DFT results

Calculations on Pd-for-Cu substitution in amorphous Cu50Zr50 (mean over sites) with RPBE on r²SCAN geometries (remark: not checked against measurements; a learned potential made the glass; some hops end in hardly any well; sites were chosen for an easy hop of the host's atom) yield a barrier to hop into a neighbouring Cu vacancy of 0.70 eV.